Simulation summary

HSE06+D3(BJ) run on rhombohedral S₂Se₂SnW in R3m, #160 (remark: doubtful: it includes the strain energy of another functional's geometry) finished: ΔH_f = -0.36 eV/atom
HSE run on trigonal Cl₆CsMnY in P3̄1m, #162 finished: ΔH_f = -2.08 eV/atom
r²SCAN+rVV10 run on trigonal Mg₂TlY₃ in P3̄m1, #164 (remark: doubtful: it includes the strain energy of another functional's geometry) finished: ΔH_f = -0.29 eV/atom
GGA-PBEsol run on tetragonal AgAuSn₄ in I4̄m2, #119 finished: ΔH_f = -0.02 eV/atom
GGA-PBEsol run on rhombohedral CMo₂Zn in R3̄m, #166 finished: ΔH_f = -0.01 eV/atom
GGA-PBEsol run on cubic CuZr₃ in Pm3̄m, #221 finished: ΔH_f = 0.02 eV/atom
HSE run on orthorhombic Au₅Ta in Cmmm, #65 finished: ΔH_f = 0.10 eV/atom
SCAN run on cubic CoNi in Pm3̄m, #221 (remark: doubtful: it includes the strain energy of another functional's geometry) finished: ΔH_f = 0.05 eV/atom
GGA-PBEsol run on hexagonal Ni₄PtSr in P6̄m2, #187 finished: ΔH_f = -0.11 eV/atom
r²SCAN run on NbTa2Ge2Si4 in Fmm2 finished: ΔH_f = -0.30 eV/atom
rMS-RPBEl run on trigonal Hf₃S₄Te₄V in P3m1, #156 (remark: doubtful: it includes the strain energy of another functional's geometry) finished: ΔH_f = -1.04 eV/atom
HSE run on PbHgZn2Te4 in P3m1 finished: ΔH_f = -0.40 eV/atom